Simulation summary

Formula & Space group & System & Theory & Remark & Result \\
\hline
rhombohedral RbBrF2(11-20) surface & R-3m & slab thickness = 9.1 Å & N12 & doubtful: it includes the strain energy of another functional's geometry & surface energy 0.1 J m⁻² \\
Ca3Bi2Sb & P63/mcm & - & DFT-PBEsol & - & average volume per atom 33 Å3/atom \\